Calculated properties

PBEsol+DMFT predicts that tetragonal Ti3CrRu4 (P4/mmm) has a calculated band gap of 0.00 eV.
DFT-HSE06 predicts that the (101) surface of Ta2Ge (I4/mcm) (4.0 Å film) has a work function of 4.31 eV.
HSE03 predicts that orthorhombic La2NiGaSi2(100) surface (Imm2) (4.1 Å film) has a calculated band gap of 0.00 eV.
DFT-r2SCAN predicts that a (100) thin film of BaZnAl3 (about 13 Å thick, with Cd for the outermost Zn) has a calculated band gap of 0.00 eV.
DFT-r2SCAN predicts that orthorhombic Sr5Au2Ag (Fmmm) has a density of states within about 0.4 eV of the Fermi level of 0.626 states/eV per atom.
MACE-MPA-0 (machine-learned potential) gives trigonal YSc5Ga6O18 (P3) a shear modulus (Hill average) of 78.67 GPa, a Young's modulus (Hill average) of 203.4 GPa, a highest zone-centre vibration of the computed cell of 665.0 cm⁻¹, an energy of mixing from YGaO3 and ScGaO3 in the P63cm structure of 1.870 meV/atom, a Poisson's ratio (Hill average) of 0.293 and a longitudinal speed of sound in a polycrystal of 7.394 km/s.
DFT-r2SCAN gives strontium substituting for potassium in tetragonal K2NaZnF6 (I4/m) (1 in 6) a density of states within about 0.4 eV of the Fermi level of 0.501 states/eV per atom.
TASK gives a neutral nitrogen monovacancy (site 5 of 6) in monoclinic K2CdN12 (C2/m) (45-atom cell) a net spin moment of the cell of 1 μB and a largest spin moment on one atom of 0.325 μB.
HISS predicts that monoclinic MnFe3CoPd2Ni (C2/m) (remark: doubtful: the run may have ended in a false, metastable or unconverged electronic or spin state) has a density of states within about 0.4 eV of the Fermi level of 0.199 states/eV per atom and a spin polarisation near the Fermi level of -19.02 %.
PET-OMat-S (machine-learned potential) gives Nb4NiPt3 (Fmm2) a transverse speed of sound in a polycrystal of 2.320 km/s and an elastic Debye temperature of 307.2 K.
DFT-HSE06 predicts that trigonal SrMnTeO6(11-20) surface (P312) (5.1 Å film) has a surface energy of 1.12 J/m2.
PBEsol+DMFT gives orthorhombic Ir2Ni (Pnma) a largest lasting moment of a d shell in the paramagnet of 0.134 μB, a largest instantaneous moment of a d shell of 1.068 μB and a mass enhancement of the quasiparticles of 1.183.
vdW-DF-C09 predicts that As substituting for Si (site 2 of 2) in Pd2Si (P31m) (1 in 9) (remark: doubtful: it includes the strain energy of another functional's geometry) has a substitution energy of 0.93 eV.
BEEF-vdW gives palladium substituting for tantalum in WC-type TaN (12.5% Pd) a density of states within about 0.4 eV of the Fermi level of 0.284 states/eV per atom.
LDA (VWN) gives an atomically thin sheet of tetragonal Nb3Te2 (I4/mmm) (1 layer) a calculated band gap of 0.00 eV.
DFT-PBEsol predicts that a neutral palladium monovacancy in cubic TmPd2In (Fm-3m) (32-atom cell) has a density of states within about 0.4 eV of the Fermi level of 2.141 states/eV per atom, a spin polarisation near the Fermi level of -76.17 %, a net spin moment of the cell of 11.59 μB and a largest spin moment on one atom of 1.454 μB.
OFR2 gives rhombohedral Y2BiTe (R-3m) a density of states within about 0.4 eV of the Fermi level of 0.447 states/eV per atom.
BLYP predicts that tetragonal RhGa4(110) surface (P-42_1c) (10.5 Å film) has a density of states within about 0.2 eV of the Fermi level of 0.308 states/eV per atom.
DFT-HSE06 predicts that La3PAs2 (Immm) (remark: doubtful: the gap is so narrow that the bands may be crossed or inverted) has a calculated band gap of 0.06 eV.
DFT-HSE06 gives a neutral oxygen interstitial in tetragonal ordered Ba0.5Sr0.5Zn (P4/mmm) (32-atom cell) a density of states within about 0.4 eV of the Fermi level of 0.646 states/eV per atom.
DFT-r2SCAN predicts that a neutral gold-on-scandium antisite (next to 6 Au, 2 Pt and 6 Sc) in orthorhombic Sc4PtAu3 (Pmmm) (32-atom cell) has a density of states within about 0.4 eV of the Fermi level of 0.595 states/eV per atom.
DFT-HSE06 predicts that a (001) thin film of CrRh2 (about 11 Å thick, with Mo for the outermost Cr) has a density of states within about 0.2 eV of the Fermi level of 0.644 states/eV per atom.
r²SCAN0 gives bismuth substituting for antimony in tetragonal Ba2Sr2Sb2O (I4/mmm) (1 in 10) a calculated widest gap near the Fermi level of 2.006 eV and a calculated gap between filled and empty levels of 2.006 eV.
WC+SOC gives a (100) thin film of Ti3GaAl2 (about 8 Å thick ({112} on the underlying tetragonal axes)) a work function of 3.98 eV.